First-principles data

Within ωB97M-V//ωB97X-D3(BJ), the gas-phase dissociative ionization e⁻ + SeCl(NHMe) → SeCl + NHMe⁺ (rearranged) + 2 e⁻ (remark: not checked against measurements) is found to have a minimum energy thermochemically required for the reaction at 0 K of 8.40 eV.

Within r2SCAN on HSE06 geometries, O-site N (N(O)) in alpha-quartz silicon dioxide (space group P3₂21, #154) (charge +1, spin 1, about C1 symmetry, nucleus: O with 2 Si at 1.58 to 1.64 Å, 2.69 Å from the atom with the most spin) (remark: HSE06, which gave the structure, may spread the hole too far) is found to have a ¹⁷O NQCC of -5.01 MHz and an atomic spin population (Voronoi partitioning) of 0.036 electrons.

B-site Si (Si(B)) in c-boron nitride (charge -1, atom: Si with 4 N at 1.69 to 1.77 Å and 2 B at 2.07 Å, part of the defect) was studied in PBEsol ΔSCF on r2SCAN geometries (remark: such values missed their lab check; the frozen core may make Si's shifts 10 to 20% too large), where its Si 2p core-level binding energy shift relative to substitutional Si on the B site in charge state +1 equals -2.11 eV.

Within rev-vdW-DF2//r2SCAN+rVV10, the etch step *ReF3 + *F → ReF4(g) (the Re is an adatom, and takes F from the terrace) on Re(0001) with 1.0×10¹⁴ F/cm² on its terrace (surface unit cell of 1.05 nm²) (remark: not checked against measurements; a higher saddle may lie on the way; the open-shell product is less sure) is found to have an overall energy barrier, desorption included (largest energy rise from any state to any later state) of 4.23 eV.

the reaction CHC* → CH* + C* on Si-terminated HfSi(210) (axes b < c < a) was studied in harmonic transition-state theory on rev-vdW-DF2 (remark: this method missed its lab check on barriers; the surface itself rearranges), where its log10 of the forward rate constant in s⁻¹ at 200 °C equals -2.9, its log10 of the forward rate constant in s⁻¹ at 300 °C equals 0.0, its log10 of the forward rate constant in s⁻¹ at 400 °C equals 2.0 and its log10(k_rev/s⁻¹) at 300 °C, per site at unit coverages equals 3.6.

Within ωB97M-V//ωB97X-D3(BJ), the gas-phase dissociative electron attachment e⁻ + Si(NMe2)(OMe)3 → Si(OMe)3 + NMe2⁻ (remark: not checked against measurements) is found to have a minimum energy thermochemically required for the reaction at 0 K of 3.99 eV.

Within HSE06 on r2SCAN+rVV10 geometries, zinc blende Al0.67Sc0.33N with Zn on 4.17% of the cation sites and Ti on 4.17% of the cation sites (stress-free, one quasi-random Al28Sc16Ti2Zn2N48 cell) (remark: not checked against measurements) is found to have a relative energy (wurtzite phase = 0) of 112.1 meV per formula unit.

Within r2SCAN on HSE06 geometries, Si on Zr's site in monoclinic ZrO2 (space group P21/c) (charge -1, spin 1/2, about C1 symmetry, nucleus: O with 1 Si at 1.67 Å and 2 Zr at 2.12 to 2.20 Å, 1.67 Å from the atom with the most spin) is found to have a ¹⁷O NQCC of -2.70 MHz and an atomic spin population (Voronoi partitioning) of 0.054 electrons.

An O atom (bonded to 3 In; to 4 In without the defect; 3.36 Å from the defect) at interstitial H (charge +1; as a hydroxyl; nearest metals In at 2.5 Å, In at 2.7 Å, In at 2.7 Å, Ga at 2.8 Å and Ga at 2.9 Å) in amorphous In-Ga oxide (In:Ga = 3:1) was studied in r²SCAN (remark: such values missed their lab check; a learned potential made the glass; includes a lasting rearrangement of the glass), where its C_Q (e²qQ/h) of ¹⁷O equals 7.24 MHz and its η (EFG) equals 0.21.

a wurtzite AlN(0001) capacitor with Ru(0001) electrodes under short-circuit boundary conditions (8 cation planes thick, hcp Ru strained to fit the film, abrupt single-domain model) was studied in PBEsol in Quantum ESPRESSO on r2SCAN+rVV10 geometries (remark: the same calculation in HSE06 missed its lab check; sensitive to the k-mesh), where its electron barrier height for polarization directed away from the interface equals 2.50 eV, its electron barrier height for polarization directed toward the interface equals 2.70 eV, its p-type SBH (polarization away from the interface) equals 1.71 eV and its φBp at the interface where P points from the film into the electrode equals 1.51 eV.

Within r2SCAN with HSE06 band edges + a polaron self-interaction correction, P on Si's site in ZrSiO4 (space group I41/amd) (remark: a charge may not be stable; this method missed its lab check on levels) is found to have a zero-phonon energy for hole capture at a centre of charge 0 of 5.47 eV, a lattice reorganization energy λ (h⁺ capture, initial q = 0) of 0.76 eV, a mean energy of the phonons coupled to hole capture by a centre of charge 0 of 94 meV, a lower limit of the Huang-Rhys parameter for hole capture at q = 0 of 8.0, a classical hole capture barrier (q = 0) of 7.30 eV and a luminescence band width at 300 K for capture of a hole by the defect with charge 0 of 0.65 eV.

cobalt monosilicide(201) (space group P2₁3, #198) (outer planes as cut: Co/Co/Si/Si at depths of 0.0/0.2/0.3/0.6 Å) was studied in RPBE//rev-vdW-DF2 (remark: not checked against measurements), where its surface energy equals 2.32 J/m².

P on Os's site at the I2 stacking fault on (0001) in Os (space group P63/mmc) was studied in PBEsol on r2SCAN geometries (remark: not checked against measurements; the reference site may not be converged; a lower structure may be missing), where its ΔE_seg (site adjacent to the fault plane, nearest position, negative = segregation favored) equals -0.516 eV.

the aqueous oxidation of the Si-H bond of Si(OH)-H on an edge of a ten-atom cage cut from silicon and capped with H, as on a (100) face (a cluster model of silicon) by HO2⁻ (3 further explicit waters, etchant at 1 mol/L, multistep oxidation) was studied in PBE0-D3(BJ)/SMD//B3LYP-D4 (remark: this method missed its lab check; the change with temperature is unreliable), where its base-10 logarithm of the per-bond Eyring rate in s⁻¹ at 80 °C and an etchant concentration of 1 mol L⁻¹ equals 5.2.

Within r2SCAN + transition-state theory with a kT/h prefactor, ordinary oxygen site in the vicinity of the interface of amorphous Al₂O₃ on amorphous InGaZn₄O₇ (6.4 Å into the amorphous InGaZn4O7 from interface 1, total charge +1, reaction: O-H → H on another O, sought towards the channel's middle) (remark: one path at one site in one model; the products have a lower arrangement; not checked against measurements) is found to have a log10 kr (s⁻¹, ZPE-corrected, T = 125 °C) of 8.4 and a log10 kr (s⁻¹, ZPE-corrected, T = 400 °C) of 10.5.

Within r²SCAN, a Zn atom (neighbours O at 1.94, 1.99, 2.02 and 2.02 Å; nearest metal Zn at 2.89 Å; 4.64 Å from the defect) at an O vacancy (charge +1; the missing O was bonded to 2 Ga and 1 Zn; nearest metals Ga at 1.5 Å, Zn at 2.3 Å, Ga at 2.4 Å, Ga at 3.0 Å and Ga at 3.1 Å) in a-Ga-Zn-O (cation ratio Ga:Zn = 2:1) (remark: a learned potential made the glass; this form is never the stable one in HSE06) is found to have an integrated s spin density within the atom's PAW sphere of 0.003 electrons, a p contribution to the atom's net spin in its projector augmented-wave (PAW) sphere of 0.002 electrons and an on-site d spin population (PAW sphere) of 0.002 electrons.

Within ωB97M-V//ωB97X-D3(BJ), the gas-phase dissociation MgH(NMe2)⁺ → Mg(NMe2) + H⁺ (remark: not checked against measurements) is found to have a dissociation energy at 0 K of 9.27 eV.

Within vdW-DF2, atomic O adsorbed on Pt(111), with a quarter layer of O in fcc hollows (2×2) (surface concentration 0.94E14 cm-2) is found to have a shortest adsorbate–surface O–Pt distance of 2.06 Å.

Within detailed balance with unit sticking on r2SCAN+rVV10//rev-vdW-DF2, Co(CH₂CHCH₂)(CO)₃ adsorbed on the Co(0001) surface (remark: the same calculation in rev-vdW-DF2 missed its lab check on binding energies; its magnetic state may differ from rev-vdW-DF2's) is found to have a log10 of the desorption rate constant in s⁻¹ at 200 °C of -10.9, a log10 of the desorption rate constant in s⁻¹ at 300 °C of -5.7 and a log10 of the desorption rate constant in s⁻¹ at 400 °C of -2.1.

A Si atom (bonded to 3 O at 1.71 to 1.84 Å; 0.0 Å from the defect's centre; 4.7 Å into the amorphous SiO2 from the interface at the Si face (0001) of 4H-SiC) at a Si dangling bond (backed by three O) (charge -1; 4.7 Å into the amorphous SiO2 from the interface at the Si face (0001) of 4H-SiC) in a stack of SiO₂ on the (0001) and (000-1) surfaces of 4H-SiC was studied in r2SCAN ΔSCF on HSE06 geometries (remark: atoms' shifts narrowly missed their lab check; one small model of the interface; the frozen core made Si's shifts 12% too large in test molecules), where its Si 2p CLS vs. the same atom with the defect absent equals -2.99 eV.

the F⁻-assisted aqueous reaction SiF₃-N(SiH₃)₂ + H2O (Si–N cleavage, silicon nitride cluster model) (associative pathway, 3 additional explicit waters, etchant concentration 1 mol/L) was studied in r2SCAN-D4/SMD//B3LYP-D4 (remark: this method missed its lab check), where its Gibbs free energy of the fourth intermediate (adduct) relative to the separated reactants at 25 °C equals -24.0 kJ mol⁻¹, its ΔG of the fifth intermediate (adduct) vs. separated reactants at 25 °C equals 9.5 kJ mol⁻¹ and its free energy of the product complex with respect to the isolated reactants at 25 °C equals -35.7 kJ mol⁻¹.

the aqueous cleavage of the Si-C bond of Si(OH)3-C≡CH (a cluster model of a low-k film, as made or after a plasma) by acid hydrolysis with H3O⁺ (associative pathway, 3 additional explicit waters, etchant concentration 1 mol/L) was studied in PBE0-D3(BJ)/SMD//B3LYP-D4 (remark: this method missed its lab check; probably too high, as the hydronium must stay beside the bond), where its Gibbs free energy barrier at 25 °C (largest rise from the reactants or any preceding minimum) equals 143.5 kJ mol⁻¹ and its base-10 logarithm of the per-bond Eyring rate in s⁻¹ at 25 °C and an etchant concentration of 1 mol L⁻¹ equals -12.3.

gaseous AsH(OMe) (name: hydrido(methoxo)arsenic) was studied in ωB97M-V//ωB97X-D3(BJ), where its As 4p contribution to the orbital from which the electron is removed in vertical ionisation equals 81 %, its O 2p contribution to the orbital from which the electron is removed in vertical ionisation equals 16 % and its r_rms (ionized orbital, vertical ionization) equals 1.6 Å.

gaseous Ru(allyl)⁻ (singlet, anion of: (allyl)ruthenium) was studied in ωB97X-D3(BJ) (remark: a ground state's spin is unsure; lacks the spin-orbit correction), where its zero point energy (ZPE) equals 1.881 eV.